Calculated properties

## gaseous Cr(CO)5(NH3), name: amminepentacarbonylchromium
ωB97X-D3(BJ) results
largest C-Cr-N angle: 179 degrees